Simulation summary

At the the mean of r2SCAN and BEEF-vdW level, O on Pd(111) under -1.5% strain shows an adsorption energy of atomic oxygen at 1/4 monolayer coverage of -1.30 eV, a change in surface work function upon adsorption of 1/4 ML of 0.54 eV and an energy change ΔE for reversing the order of the top two layers beneath an oxygen adlayer of 0.00 eV/atom.

At the PET-MAD (a learned potential) level, oxygen adsorbed on a single atomic layer of platinum on osmium (0001) subjected to +5% strain shows an adsorption energy of atomic oxygen at 1/4 monolayer coverage of -1.95 eV, a differential O chemisorption energy (1/4 → 1/2 ML) of -1.46 eV, an O adsorption energy (θ = 1/2 → 1 ML) of -0.531 eV and a perpendicular stretch frequency ν⊥ of O adatoms at 1/4 ML of 363 cm-1.

At the PET-MAD (a learned potential) level, oxygen on a monolayer of Pb on Pb on Y(0001) at +3% strain shows an adsorption energy of atomic oxygen at 1/4 monolayer coverage of -2.53 eV, a differential O chemisorption energy (1/4 → 1/2 ML) of -2.78 eV, an O adsorption energy (θ = 1/2 → 1 ML) of -2.26 eV and a perpendicular stretch frequency ν⊥ of O adatoms at 1/4 ML of 245 cm-1.

At the r2SCAN (VASP, four layers) level, O on Ir(111) under +1.5% strain shows an adsorption energy of atomic oxygen at 1/4 monolayer coverage of -1.82 eV, a change in surface work function upon adsorption of 1/4 ML of 0.11 eV and a perpendicular stretch frequency ν⊥ of O adatoms at 1/4 ML of 486 cm-1.

According to PET-MAD (a learned potential), chemisorbed oxygen on Au/Mg(0001) capped with one monolayer of Mg (-0.5% strain) has an adsorption energy of atomic oxygen at 1/4 monolayer coverage of -5.47 eV, a differential O chemisorption energy (1/4 → 1/2 ML) of -5.65 eV, an O adsorption energy (θ = 1/2 → 1 ML) of -5.51 eV and a perpendicular stretch frequency ν⊥ of O adatoms at 1/4 ML of 287 cm-1.

At the PET-MAD (a learned potential) level, O on Ru(0001) under +3% strain shows an adsorption energy of atomic oxygen at 1/4 monolayer coverage of -3.90 eV, a differential O chemisorption energy (1/4 → 1/2 ML) of -3.49 eV, an O adsorption energy (θ = 1/2 → 1 ML) of -2.63 eV and a perpendicular stretch frequency ν⊥ of O adatoms at 1/4 ML of 493 cm-1.

According to HSE06 (our DFT code), O on Zr(0001) under -1.3% strain has an adsorption energy of atomic oxygen at 1/4 monolayer coverage of -6.13 eV, a differential O chemisorption energy (1/4 → 1/2 ML) of -6.02 eV, an O adsorption energy (θ = 1/2 → 1 ML) of -5.32 eV and a change in surface work function upon adsorption of 1/4 ML of -0.19 eV.

According to BEEF-vdW (Quantum ESPRESSO, free layers: 2, k points: 12, layers: 4), O on Be(0001) under -4.9% strain has an adsorption energy of atomic oxygen at 1/4 monolayer coverage of -3.53 eV, a differential O chemisorption energy (1/4 → 1/2 ML) of -2.61 eV, an O adsorption energy (θ = 1/2 → 1 ML) of 0.546 eV, a change in surface work function upon adsorption of 1/4 ML of 0.51 eV and a perpendicular stretch frequency ν⊥ of O adatoms at 1/4 ML of 548 cm-1.

According to BEEF-vdW (Quantum ESPRESSO), oxygen adsorbed on Re(0001) has an adsorption energy of atomic oxygen at 1/4 monolayer coverage of -3.57 eV, a differential O chemisorption energy (1/4 → 1/2 ML) of -3.50 eV, an O adsorption energy (θ = 1/2 → 1 ML) of -3.20 eV and a perpendicular stretch frequency ν⊥ of O adatoms at 1/4 ML of 519 cm-1.

At the PET-MAD (a learned potential) level, oxygen on a monolayer of Ni on Ru(0001) at -2.5% strain shows an adsorption energy of atomic oxygen at 1/4 monolayer coverage of -3.66 eV, a differential O chemisorption energy (1/4 → 1/2 ML) of -3.08 eV, an O adsorption energy (θ = 1/2 → 1 ML) of -1.78 eV and a perpendicular stretch frequency ν⊥ of O adatoms at 1/4 ML of 437 cm-1.

At the HSE06 (VASP, free layers: 2, layers: 4) level, O on Os(0001) under -1% strain shows an adsorption energy of atomic oxygen at 1/4 monolayer coverage of -2.60 eV and a change in surface work function upon adsorption of 1/4 ML of 0.04 eV.

At the the mean of r2SCAN and BEEF-vdW level, O_ads on Os/Ru(0001) capped with one monolayer of Pt (strain = +5.5%) shows an adsorption energy of atomic oxygen at 1/4 monolayer coverage of -0.848 eV, a differential O chemisorption energy (1/4 → 1/2 ML) of -0.513 eV, an O adsorption energy (θ = 1/2 → 1 ML) of 0.505 eV, a perpendicular stretch frequency ν⊥ of O adatoms at 1/4 ML of 412 cm-1 and an energy change ΔE for reversing the order of the top two layers beneath an oxygen adlayer of 0.010 eV/atom.

At the PET-MAD (a learned potential) level, oxygen on a monolayer of V on Rh on Ti(0001) at +1% strain shows an adsorption energy of atomic oxygen at 1/4 monolayer coverage of -6.67 eV, a differential O chemisorption energy (1/4 → 1/2 ML) of -6.46 eV, an O adsorption energy (θ = 1/2 → 1 ML) of -5.63 eV and a perpendicular stretch frequency ν⊥ of O adatoms at 1/4 ML of 404 cm-1.

According to the mean of r2SCAN and BEEF-vdW, oxygen on a monolayer of Re on Rh on Re(0001) at +3% strain has an adsorption energy of atomic oxygen at 1/4 monolayer coverage of -3.79 eV, a differential O chemisorption energy (1/4 → 1/2 ML) of -3.53 eV, an O adsorption energy (θ = 1/2 → 1 ML) of -3.20 eV, a change in surface work function upon adsorption of 1/4 ML of -0.07 eV, a perpendicular stretch frequency ν⊥ of O adatoms at 1/4 ML of 485 cm-1 and an energy change ΔE for reversing the order of the top two layers beneath an oxygen adlayer of 0.21 eV/atom.

At the r2SCAN (our DFT code) level, O on Rh(111) under +3% strain shows an adsorption energy of atomic oxygen at 1/4 monolayer coverage of -2.10 eV, a differential O chemisorption energy (1/4 → 1/2 ML) of -1.68 eV and a perpendicular stretch frequency ν⊥ of O adatoms at 1/4 ML of 443 cm-1.

At the r2SCAN (VASP, four layers) level, oxygen chemisorbed on a one-atom-thick platinum overlayer on the (111) face of palladium shows an adsorption energy of atomic oxygen at 1/4 monolayer coverage of -1.25 eV, a differential O chemisorption energy (1/4 → 1/2 ML) of -0.495 eV, an O adsorption energy (θ = 1/2 → 1 ML) of 0.711 eV, a change in surface work function upon adsorption of 1/4 ML of 0.08 eV and a perpendicular stretch frequency ν⊥ of O adatoms at 1/4 ML of 487 cm-1.

According to r2SCAN (VASP, free layers: 2, k points: 12, layers: 4), O on Al(111) under -4.5% strain has an adsorption energy of atomic oxygen at 1/4 monolayer coverage of -4.53 eV, a differential O chemisorption energy (1/4 → 1/2 ML) of -4.53 eV, a change in surface work function upon adsorption of 1/4 ML of -0.03 eV and a perpendicular stretch frequency ν⊥ of O adatoms at 1/4 ML of 449 cm-1.

According to PET-MAD (a learned potential), oxygen on a monolayer of Al on Zn on Pt(111) at -0.5% strain has an adsorption energy of atomic oxygen at 1/4 monolayer coverage of -5.33 eV, a differential O chemisorption energy (1/4 → 1/2 ML) of -5.66 eV, an O adsorption energy (θ = 1/2 → 1 ML) of -6.04 eV and a perpendicular stretch frequency ν⊥ of O adatoms at 1/4 ML of 422 cm-1.

At the BEEF-vdW (Quantum ESPRESSO) level, oxygen on Ti(0001) at +2% strain shows an adsorption energy of atomic oxygen at 1/4 monolayer coverage of -5.89 eV and a perpendicular stretch frequency ν⊥ of O adatoms at 1/4 ML of 443 cm-1.

At the the mean of r2SCAN and BEEF-vdW level, O on V(110) under +2% strain shows an adsorption energy of atomic oxygen at 1/4 monolayer coverage of -5.22 eV, a differential O chemisorption energy (1/4 → 1/2 ML) of -4.64 eV, an O adsorption energy (θ = 1/2 → 1 ML) of -3.78 eV, a change in surface work function upon adsorption of 1/4 ML of -0.14 eV, a perpendicular stretch frequency ν⊥ of O adatoms at 1/4 ML of 498 cm-1 and an energy change ΔE for reversing the order of the top two layers beneath an oxygen adlayer of 0.00 eV/atom.

At the PET-MAD (a learned potential) level, oxygen on Ag(111) at +0.7% strain shows an adsorption energy of atomic oxygen at 1/4 monolayer coverage of -1.47 eV, a differential O chemisorption energy (1/4 → 1/2 ML) of -0.253 eV, an O adsorption energy (θ = 1/2 → 1 ML) of 1.06 eV and a perpendicular stretch frequency ν⊥ of O adatoms at 1/4 ML of 363 cm-1.

According to r2SCAN (our DFT code, free layers: 2, layers: 4), chemisorbed oxygen on W/Mo(110) capped with one monolayer of Mo (+9% strain) has an adsorption energy of atomic oxygen at 1/4 monolayer coverage of -4.36 eV, a differential O chemisorption energy (1/4 → 1/2 ML) of -4.18 eV, an O adsorption energy (θ = 1/2 → 1 ML) of -3.70 eV and a perpendicular stretch frequency ν⊥ of O adatoms at 1/4 ML of 440 cm-1.

At the PET-MAD (a learned potential) level, O_ads on W/Mo(110) capped with one monolayer of Re (strain = +6%) shows an adsorption energy of atomic oxygen at 1/4 monolayer coverage of -4.62 eV, a differential O chemisorption energy (1/4 → 1/2 ML) of -4.05 eV, an O adsorption energy (θ = 1/2 → 1 ML) of -3.61 eV and a perpendicular stretch frequency ν⊥ of O adatoms at 1/4 ML of 390 cm-1.